First-principles data

We ran HSE06-D3(BJ)//r2SCAN+rVV10 on the etch step (*O)3Si(NH2) + HF(g) + H2O(g) → (*O)2SiF(NH2) + *OH + H2O(g) (HF breaking the Si-O back bond, with H2O as the proton's relay) on α-cristobalite SiO<sub>2</sub>(101) with 4.9 NH<sub>2</sub> per nm² (1.63 nm² slab model) (remark: not checked against measurements; a better way to the gas may need less; the surface is metastable, as it has a lower form) and found that its desorption energy of the gaseous product is 0.63 eV.
When the ligand transfer F* + Htfac → tfac* + HF (tfac = trifluoroacetylacetonate), which hands tfac to a top Li atom (originally bonded to 5 F) on LiF surface with (100) orientation (A = 1.18 nm² per surface cell) is calculated with rev-vdW-DF2//r2SCAN+rVV10 (remark: not checked against measurements; includes a rearrangement after desorption; the ligand ends on another atom), the desorption energy of the gaseous product is -0.26 eV.